Computed values

r²SCAN gives copper incorporated on the nickel sublattice in B20 NiSi (No. 198) (1 in 16) a substitution energy of 1.65 eV.

PET-OMAD-S (machine-learned potential) predicts that indium incorporated on the silicon sublattice (next to 2 Ge and 2 Si) in SnGe3Si6 (No. 119) (1 in 30) has a substitution energy of 0.56 eV.

LDA gives P substituting for Ge in PdGeS (Pca21) (1 in 8) (remark: doubtful: it includes the strain energy of another functional's geometry) a substitution energy of 0.20 eV.

r2SCAN+SOC gives cadmium incorporated on the silver sublattice (next to 8 Ag and 4 Sn) in SnGa2In2Ag7 (No. 65) (1 in 14) (remark: doubtful: it includes the strain energy of another functional's geometry) a substitution energy of 0.08 eV.

PBEsol gives tellurium incorporated on the selenium sublattice in a sheet of Th2S2SeH2 (1 in 4) a substitution energy of 0.99 eV.

PET-MAD-S 1.6 (machine-learned potential) predicts that Hg substituting for Ga in Ca3Ag3Ga (P-1) (1 in 4) has a substitution energy of 0.06 eV.

MACE-MPA-0 (machine-learned potential) predicts that zinc incorporated on the cadmium sublattice in CdMgGe2P4 (No. 82) (1 in 5) has a substitution energy of -0.28 eV.

SevenNet-l3i5 (machine-learned potential) predicts that lead incorporated on the indium sublattice in In2ZnBa4 (No. 139) (1 in 8) has a substitution energy of -0.42 eV.